HSE03 run on Co2NiAl [P4/mmm], uniaxially strained by -3% along [110] finished: density of states within about 0.2 eV of the Fermi level = 0.312 states/eV per atom, spin polarisation near the Fermi level = -1.49 %, largest spin moment on one atom = 1.992 μB, energy relative to the unstrained cell = 13.16 meV/atom, uniaxial stress, positive in tension = -12.23 GPa